DFT results

TlCuPO4 (space group C2/c) / r2SCAN / m_e* along b 4.4 m₀ / electron effective mass at 4° from the normal to the bc plane 33 m₀
C4H12O14P2Zn (space group P-1) / r2SCAN+rVV10 / electron effective mass along a direction 7° from [100] 1.6 m₀ / effective electron mass along a direction 13° from [010] 2.9 m₀
Rb2Pa2NpSe6 (space group C2/m) / r2SCAN+rVV10 / m_e* along b 1.0 m₀ / m_e* at 18° from [10−1] 1.5 m₀ / m_e* at 10° from [101] 2.3 m₀
NpCe2K2S6 (space group C2/m) / r2SCAN+rVV10 / m_e* along b 10 m₀ / electron effective mass along a direction 3° from [100] 30 m₀
NpSr3Na2S6 (space group C2/m) / r2SCAN+rVV10 / conduction-band effective mass at 3° from the normal to the (001) plane 6.2 m₀ / m_e* along b 9.9 m₀
ordered Cs0.4Rb0.6Cl (space group C2/m) / r2SCAN+rVV10 / m_e* along b 0.43 m₀ / electron effective mass along a direction 5° from [100] 0.49 m₀ / conduction-band effective mass at 5° from the normal to the (001) plane 0.50 m₀
UKRb2Cl8 (space group P2/m) / r2SCAN+U / effective mass of electrons in the [101] direction 18 m₀
CrKP2Se3S4 (space group C2) / r2SCAN+rVV10 / m_e* along b 1.4 m₀ / m_e* at 5° from [10−1] 13 m₀ / m_e* at 23° from [101] 16 m₀